Simulation summary

Ge$_2$H$_2$Cl$_4$ (P2$_1$/c) | TASK (remark: doubtful) | hole mass (harmonic mean over directions) 8.054 m_e
C$_{10}$H$_{10}$O$_4$Se$_2$ (P$\bar{1}$) | r2SCAN+D3(BJ) | hole mass (harmonic mean over directions) 1.387 m_e